{"formula": "intermetallic NiRhCuAl", "sg": "Pmm2, #25", "xc": "PBEsol", "mean nearest-neighbour (NN) distance of rhodium for a coordination number of 12 [Å]": 2.597}